Simulation summary

Formula	Space group	Theory	Result
YSc<sub>2</sub>Ir<sub>3</sub>	P4/mmm, No. 123	r2SCAN meta-GGA	wavelength of the reflectance dip 400 nm; reflectance R(λ<sub>dip</sub>) 30 %
Sn4Te3S	Pmn21	r2SCAN+rVV10 shifted to the HSE06 gap	refractive index n along [100] at λ = 589 nm 4.12; refractive index n<sub>b</sub> at 589 nm 3.54; refractive index for 589 nm light polarised parallel to the c-axis 3.59